DFT results

The O-Sn pair (O_As–Sn_Ga) in zincblende GaAs (F4̄3m) (charge +1, spin 1/2, about C3v symmetry, nucleus: As with 4 Ga at 2.44 to 2.46 Å, 4.81 Å from the atom with the most spin, mean of 3 alike) was studied in r2SCAN on HSE06 geometries (remark: this charge is never the stable one; rough, as it's sensitive to the k-mesh), where its ⁷⁵As nuclear quadrupole coupling constant equals -6.83 MHz.